{"compound": "Ge dangling bond backed by two Si and one Ge near the interface of SiO2 on relaxed Si0.25Ge0.75(001)", "system": "0.9 Å into the Si0.25Ge0.75 from interface 1, total charge 0, reaction: Ge-H + H′2 → Ge-H′ + HH′", "method": "HSE06 + transition-state theory with a kT/h prefactor", "remark": "one path at one site in one model; the products have a lower arrangement; this method missed its lab check", "zero-point-corrected log10 of the reverse reaction rate in s⁻¹ at 125 °C": -15.1, "zero-point-corrected log10 of the reverse reaction rate in s⁻¹ at 400 °C": -3.4}
{"compound": "a regular Si-Si bond near the interface of SiO2 on Si(001) (model 3)", "system": "1.6 Å into the Si from interface 1, total charge 0, reaction: Si-Si + H2S → Si-SH + H-Si", "method": "r²SCAN+rVV10 + transition-state theory with a kT/h prefactor", "remark": "one path at one site in one model; an end point may not be fully relaxed; more than one step, with one saddle converged; the products have a lower arrangement; not checked against measurements", "zero-point-corrected log10 of the reverse reaction rate in s⁻¹ at 125 °C": 0.7, "zero-point-corrected log10 of the reverse reaction rate in s⁻¹ at 400 °C": 5.9}
{"compound": "Ge dangling bond backed by two Si and one Ge near the interface of SiO2 on relaxed Si0.5Ge0.5(001)", "system": "0.5 Å into the Si0.5Ge0.5 from interface 2, total charge 0, reaction: Ge• + NH3 → Ge-NH2 + H", "method": "HISS + transition-state theory with a kT/h prefactor", "remark": "one path at one site in one model; the bonds that change differ from those named; the released atom ends up bonded, not free; not checked against measurements", "zero-point-corrected log10 of the reverse reaction rate in s⁻¹ at 125 °C": 6.2, "zero-point-corrected log10 of the reverse reaction rate in s⁻¹ at 400 °C": 9.1}
{"compound": "a Ga dangling bond (backed by three As) near the interface of HfO2 on GaAs(110)", "system": "1.0 Å into the GaAs from interface 1, the upper (110) face of GaAs against HfO2, total charge 0, reaction: Ga• + H2O → Ga-OH + H", "method": "RPBE + transition-state theory with a kT/h prefactor", "remark": "one path at one site in one model; the released atom ends up bonded, not free; may include a change elsewhere in the stack; not checked against measurements", "zero-point-corrected log10 of the reverse reaction rate in s⁻¹ at 125 °C": -0.2, "zero-point-corrected log10 of the reverse reaction rate in s⁻¹ at 400 °C": 5.4}